Calculated properties

When a N–Zr defect pair (NO–ZrHf) in polar orthorhombic HfO2 (Pca21, no. 29) (charge 0, spin 1/2, on the O site with 3 Hf at a mean 2.10 Å, about C1 symmetry, nucleus: Hf with 6 O at 2.04 to 2.26 Å and 1 N at 2.18 Å, 2.18 Å from the atom with the most spin) is calculated with DD-PBE0 on HSE06 geometries (remark: the electron may be partly the host's own), the local spin population from Voronoi analysis is -0.006 electrons.